Simulation summary

Within rev-vdW-DF2//r2SCAN+rVV10, the reaction ethanedithiol → C2H5S2* + H* (by S-H scission, opening one of the surface's Si-N bonds; ethanedithiol = 1,2-ethanedithiol) on amorphous Si3N4 with 4.3 NH2 and 4.3 NH per 100 Å² of surface (1.16 nm² cell) (remark: not checked against measurements; its edge-sharing tetrahedra may be unusually reactive; one patch of a glass that a learned potential made; the slab has a lower form) is found to have an energy of the adsorbed products relative to the separated reactants of -0.66 eV.
Within ωB97M-V//r2SCAN+rVV10, the reaction O-H* + Hf(OtBu)4 → O-Hf(OtBu)3* + tBuOH (Hf(OtBu)4 = tetrakis(tert-butoxo)hafnium) at a full inhibitor layer of acetic acid (bound by AcOH + OH* → C2H3O2* + H2O; 6.7 per nm²), less one molecule per cell, on non-crystalline HfO2 with 6.7 surface OH groups per square nanometer (1.19 nm² cell) (remark: not checked against measurements; a surface atom is drawn up, over an unknown barrier; one patch of a glass that a learned potential made) is found to have an energy of the adsorbed products relative to the separated reactants of -0.73 eV and a reaction energy to the fully separated products, referenced to the separated reactants of -0.36 eV.